DFT results

At the PBEsol+D3(BJ) level, neutral H_i in GaAl2N3 (P2, monoclinic) (24-atom cell, from the pure elements) (remark: doubtful: it includes the strain energy of another functional's geometry) shows a formation energy of 2.96 eV.